DFT results

With r²SCAN, we obtain for intermetallic SmFe₄Al₈ [I4/mmm] (remark: 4f moments left out; the magnetic order is undecided) a maximum atomic magnetic moment μ_max of 2.05 μB, a magnetic polarization J of 0.44 T, a magnitude of the spin polarization at the Fermi level of 43 % and an energy gain of the FM state over the most stable alternative spin configuration of 4 meV per magnetic atom. With r2SCAN+rVV10, we obtain for a (110)-oriented surface of HfOS (hafnium oxysulfide) [P2₁3] a surface formation energy of 1.24 J/m². With the Wannier-Mott model (on r2SCAN's masses and permittivity), we obtain for Nd(OH)₂F [P2₁/m] a Wannier-Mott exciton binding energy of 0.752 eV and an a_exc (Wannier-Mott) of 3.3 Å. With r2SCAN, from the optical spectrum, we obtain for Ba3Ru2O7 [I4/mmm] a Drude plasma frequency of 2.73 eV. With HSE, we obtain for GeAsN₃ [P2₁] a calculated band gap of 3.96 eV. Calculations on BaGe2O5 [Cmce] with AMSET without the carriers' screening of phonons (r2SCAN's bands fitted to HSE06's, with spin-orbit coupling) yield a Fröhlich scattering fraction for electrons in the impurity-free crystal at 900 K of 97 %, a best-to-worst-axis S²σ ratio at 900 K from AMSET, at the electron concentration that maximizes the best-axis S²σ of 2.0, a maximum n-type power factor along the best axis at 900 K (AMSET) of 2.6 μW/(cm K²), a σ (AMSET, n_e = 10¹⁹ cm⁻³, T = 900 K) of 15 S/cm and a μ_e (n = 10¹⁹ cm⁻³, 900 K, AMSET) of 9 cm2/V·s. Calculations on HfTa2Te6 [C2/m] with r2SCAN+rVV10 (remark: the magnetic order is undecided) yield a maximum atomic magnetic moment μ_max of 0.19 μB, a magnetic polarization J of 0.03 T, a magnitude of the spin polarization at the Fermi level of 2 % and an energy gain of the FM state over the most stable alternative spin configuration of 0.0 meV per magnetic atom. With r²SCAN, we obtain for a (101̄0)-oriented Sr₃Al₃NbSi₂O₁₄ surface [P321] an IP of 6.09 eV.